r²SCAN predicts that In2HgS4 (100) (Fd-3m, cubic) has a surface formation energy of 0.42 J/m². r²SCAN+rVV10 gives AuSi (Cmcm, orthorhombic) a density of 9.04 g/cm^3, an energy above the lowest-energy combination of other phases of 41 meV/atom, an E_coh per atom of 4.27 eV per atom and a density of states at the Fermi level of 0.046 per eV per atom.